SevenNet-l3i5 (machine-learned potential) gives cubic BTO (ε = -2.4% along [110], all other strain components zero) a lowest optical phonon at the zone centre (negative if imaginary) of -220.0 cm⁻¹.